Simulation summary

HfCoPt2 [I4/mmm], (100) surface, 7.8 Å film by DFT (PBEsol) => density of states within about 0.2 eV of the Fermi level 0.883 states/eV per atom, spin polarisation near the Fermi level -47.81 %, largest spin moment on one atom 1.779 μB
MgPd3Au3 [P63/m], (10-11) surface, 7.6 Å film by WC => density of states within about 0.2 eV of the Fermi level 0.340 states/eV per atom
Ta4Mo3 [C2/m, No. 12] by optB86b-vdW => density of states within about 0.2 eV of the Fermi level 0.704 states/eV per atom
9R Li [R-3m], (0001) surface, 7.4 Å film by BLYP => density of states within about 0.2 eV of the Fermi level 0.539 states/eV per atom
ZrAu2, (110) film, about 10 Å thick, with Pd for the outermost Au by DFT (PBEsol) => density of states within about 0.2 eV of the Fermi level 0.556 states/eV per atom
Ba2ZnIn [Fm-3m], (110) surface, 14.5 Å film by DFT (PBEsol) => density of states within about 0.2 eV of the Fermi level 0.886 states/eV per atom
Sc4Pd2AuIn [R-3m, No. 166] by DFT (r2SCAN) => density of states within about 0.2 eV of the Fermi level 0.661 states/eV per atom
Ta4AuSiC2 [P-6m2, No. 187], (11-20) face, 6.3 Å film by hybrid DFT (HSE06) => density of states within about 0.2 eV of the Fermi level 0.359 states/eV per atom
HfPdZn2 [F-43m] by DFT-LDA => density of states within about 0.2 eV of the Fermi level 0.415 states/eV per atom, mean Fermi velocity 4.801 10⁵ m/s
Pt5Ag [Cmmm], (010) surface, 11.8 Å film by hybrid DFT (HSE06) => density of states within about 0.2 eV of the Fermi level 0.681 states/eV per atom
Pd2AuBi [Fm-3m] by DFT (PBEsol) => density of states within about 0.2 eV of the Fermi level 0.368 states/eV per atom, mean Fermi velocity 7.836 10⁵ m/s
VNi5, thin (110)-oriented layer, about 9 Å thick ({311} on the underlying cubic axes), with Pd for the outermost Ni by DFT (r2SCAN) => density of states within about 0.2 eV of the Fermi level 0.812 states/eV per atom